| Compound | Symmetry | Case | Functional | Result |
|---|---|---|---|---|
| Mg2SnSiN4 | I-4 | (100) surface, 4.7 Å film | PBEsol | mean nearest-neighbor separation 1.898 Å; separation of the film's two opposite outermost atomic planes 2.517 Å; shortest interatomic distance 1.748 Å |
| hexagonal Hf3P2S3 | P-62m | - | PBEsol | density ρ 7.681 g/cm³; mean nearest-neighbor separation 2.540 Å; unit-cell parameter a 7.032 Å; cell length c 3.502 Å; average distance between P and its 6 nearest neighbours 2.770 Å |